Formula, Symmetry, Theory, Formation energy per atom [eV per atom]
K3NdSm2O6, C2/m, DFT (r2SCAN), -2.88